Within DFT (LDA), ordered Cd0.5Zn0.5AlInO4 (No. 8) (remark: doubtful: it includes the strain energy of another functional's geometry) is found to have an energy of mixing from CdZnIn4O8 and CdZnAl4O8 in the R3m structure of 71.32 meV/atom.
Sr4Ti3O10 (I4/mmm) (-0.8% biaxial strain in the (110) plane) was studied in rigid-ion Morse (force field), where its volume equals 13 Å³/atom.